First-principles data

Crystal; Symmetry; Case; Method; Remark; Computed band gap [eV]; observed
HfGeSi2O8; Imm2, No. 44; -; GLLB-SC; -; 5.10; -
ordered RuGe0.25Si0.75; R3, No. 146; +1% (0001) biaxial strain; GGA-PBEsol; -; 0.17; -
MgCd2ZnO4; Pm, No. 6; +3.6% (001) biaxial strain; PBE0; -; 2.72; -
InB2N3; Cm, No. 8; -; PBE0@PBE; -; 4.25; -
zinc-blende GaAs; F-43m; +3% uniaxial strain along [110]; GGA-PBE; doubtful: the gap is so narrow that the bands may be crossed or inverted; 0.06; unstrained GaAs (F-43m): band gap 1.35 eV (direct)
InGa3Se2S2; P3m1, No. 156; -; GW (G₀W₀@PBE); -; 1.85; -
rock-salt calcium selenide; Fm-3m, No. 225; -; GW (G₀W₀@PBE); -; 3.87; band gap 3.85 eV (NaCl structure, 2 K, indirect, X-Gamma)
Cd2SiO4; I4/mmm; -; HSE06@PBE; -; 1.94; -
NaZn2BO3F2; R32; at 5 GPa; HSE06@PBE; -; 4.99; -
InCrO3; R3c; +2% biaxial strain in the (10-10) plane, other dimensions held; GGA-PBE; -; 0.83; -
Ga2AlAs3; Imm2, No. 44; -; HSE06@PBE; -; 1.66; -
Ni6Si2Ge; P-6, No. 174; P = 20 GPa; PW91; -; 0.00; -
NbW2Mo; Cmm2, No. 35; -1% (010) biaxial strain; GGA-PBEsol; -; 0.00; -
zinc-blende BP; F-43m; +3% biaxial strain in the (001) plane, other dimensions held; GW (G₀W₀@PBE); -; 1.57; unstrained BP (F-43m): band gap 2.0 eV (298 K)
bismuth chloride oxide; -; two-dimensional structure; GGA-PBE; -; 2.54; -
WNb2CrN4; P-3m1, No. 164; -; HSE; not the ground state; 0.00; -